Calculated properties

Formula	Symmetry	System	Method	Average nearest-neighbour interatomic distance [angstrom]	Slab thickness d between the centres of the outermost atoms [angstrom]	Shortest interatomic distance [angstrom]
Sr3P4	Fdd2	(010) surface, 8.6 Å film	r2SCAN	2.580	7.073	2.218